- dissociative ionization of gas-phase CoFCl$_{2}$ by electron impact to give CoCl$_{2}$⁺ + F + 2e⁻: r2SCAN-D4//ωB97X-D3(BJ) (remark: not checked against measurements) 0 K thermochemical limit for the reaction 13.44 eV
- polar dissociation of an isolated ZrCl(NH$_{2}$)$_{3}$ molecule to ZrCl(NH$_{2}$)$_{2}$⁺ and NH$_{2}$⁻ by electron impact: r2SCAN-D4//ωB97X-D3(BJ) (remark: not checked against measurements) 0 K thermochemical limit for the reaction 9.94 eV
- gas-phase dissociative electron attachment e⁻ + WF5(SMe) → WF4(SMe)⁻ + F: ωB97M-V//ωB97X-D3(BJ) (remark: not checked against measurements; a ground state's spin is unsure) 0 K thermochemical limit for the reaction 2.12 eV
- the gas-phase dissociative electron attachment e⁻ + TaCl4 → TaCl3 + Cl⁻: CCSD(T)//ωB97X-D3(BJ) (remark: not checked against measurements; a ground state's spin is unsure) 0 K thermochemical limit for the reaction 0.74 eV
- dissociative attachment process e + BH$_{2}$I → I⁻ + BH$_{2}$ in the gas phase: B2GP-PLYP-D3(BJ)//ωB97X-D3(BJ) (remark: not checked against measurements) 0 K thermochemical limit for the reaction 0.71 eV
- the gas-phase dissociative ionization e⁻ + InMe(vinyl) → InMe⁺ + C2H3 + 2 e⁻: PBE0-D3(BJ)//ωB97X-D3(BJ) (remark: not checked against measurements) 0 K thermochemical limit for the reaction 8.73 eV
- reaction TiF$_{4}$(thf)(g) + e⁻ → TiF$_{3}$(thf)⁻(g, loosely bound fragments) + F(g), thf: tetrahydrofuran: r2SCAN-D4//ωB97X-D3(BJ) (remark: not checked against measurements; a ground state's spin is unsure) 0 K thermochemical limit for the reaction 5.59 eV
- the gas-phase dissociative electron attachment e⁻ + As(CF3)3 → As(CF3)2⁻ + CF3: r2SCAN-D4//ωB97X-D3(BJ) (remark: not checked against measurements) 0 K thermochemical limit for the reaction -0.01 eV
- dissociative attachment process e + RhF(NH$_{2}$) → F⁻ + Rh(NH$_{2}$) in the gas phase: r2SCAN-D4//ωB97X-D3(BJ) (remark: not checked against measurements; a ground state's spin is unsure) 0 K thermochemical limit for the reaction 1.13 eV
- Cl⁻ formation from gaseous TiCl$_{2}$Br by electron-induced ion-pair dissociation, leaving TiClBr⁺: CCSD(T)//ωB97X-D3(BJ) (remark: not checked against measurements) 0 K thermochemical limit for the reaction 9.05 eV
- gas-phase dissociative ionization e⁻ + SiCpH3 → SiH3 + Cp⁺ + 2 e⁻: B2GP-PLYP-D3(BJ)//ωB97X-D3(BJ) (remark: not checked against measurements) 0 K thermochemical limit for the reaction 11.18 eV
- dissociative ionization of gas-phase CuCl(CO) by electron impact to give Cu(CO)⁺ + Cl + 2e⁻: r2SCAN-D4//ωB97X-D3(BJ) (remark: not checked against measurements) 0 K thermochemical limit for the reaction 12.15 eV